First-principles data

When the initial uptake of bis(tert-butylimido)bis(dimethylamido)molybdenum after the inhibitor bis(dimethylamino)dimethylsilane (100 Pa; a full layer wherever it stays) on bare TiN(100) versus amorphous SiO2 with 4.1 OH per nm² (precursor at 10 Pa) is calculated with transition-state theory on optB88-vdW//r²SCAN+rVV10 (no better than guessing on published processes) (remark: r2SCAN+rVV10 missed its lab check on sticking probabilities; first steps on ideal surfaces, not a film's selectivity; one patch of a glass that a learned potential made; the limits are for a further step that takes 1 s or no time; the slab has a lower form; this approach missed its lab check on selectivity; uptake on SiO2 is rough; uptake on TiN(100) may be too low), the lower limit of log10(uptake rate on TiN(100) / uptake rate on SiO2) at 150 °C is -9.0, the lower limit of log10(uptake rate on TiN(100) / uptake rate on SiO2) at 250 °C is -9.4, the upper end of the estimated range of log10 of the TiN(100)-to-SiO2 uptake rate ratio at 150 °C is -5.2 and the upper end of the estimated range of log10 of the TiN(100)-to-SiO2 uptake rate ratio at 250 °C is -4.1.